Simulation summary

PBEsol ΔSCF on r2SCAN+rVV10 geometries gives a surface Ga atom (bonded to 3 N, and to O of the adsorbate; 0.1 Å below the adsorbate-free surface's top heavy atom) beside intact adsorbed Mo(CO)6 on bare GaN(10-10) (coverage 1.01 per nm²) (remark: its lab check passed, but had no case like this; its calibration, in a metal, may not carry over) an EB(Ga 2p3/2) (adsorbate-free surface E_vac = 0, calibrated to one experimental line) of 1121.89 eV.
HSE06 ΔSCF on r2SCAN+rVV10 geometries gives a Ga atom (bonded to 3 C, and to O of the surface) of intact adsorbed GaEt3 on Si3N4(0001) (β phase, OH: 6.0 nm⁻², NH: 6.0 nm⁻²) (adsorbed at an areal density of 0.67/nm²) (remark: its lab check passed, but had no case like this; the surface is metastable, as it has a lower form; its calibration, in a metal, may not carry over) an EB(Ga 2p3/2) (adsorbate-free surface E_vac = 0, calibrated to one experimental line) of 1121.53 eV.